Computed values

With rev-vdW-DF2, we obtain for Ti(N(CH3)2)3Cp adsorbed on N/Ti-terminated TiN(100) a longest Ti-N bond length in the adsorbate of 1.97 Å, a longest C-N bond length in the adsorbate of 1.46 Å, a longest Ti-C bond length in the adsorbate of 2.44 Å and a longest C-C bond length in the adsorbate of 1.42 Å.